Computed values

Crystal, Case, Method, Remark, Isotropic ¹⁷O hyperfine coupling a [MHz], Axial ¹⁷O hyperfine coupling b (A∥ = a + 2b) [MHz], Quadrupole coupling eQVzz/h of ¹⁷O [MHz], Net spin on the atom (in its Voronoi cell) [electrons]
low quartz (SiO₂), "defect pair of a fluorine interstitial defect and a phosphorus-for-silicon substitution, charge +1, spin 1/2, about C1 symmetry, nucleus: O with 2 Si at 1.60 to 1.63 Å, 2.41 Å from the atom with the most spin", PBEsol on HSE06 geometries, "HSE06, which gave the structure, may spread the hole too far", -6.12, -6.07, -4.71, 0.036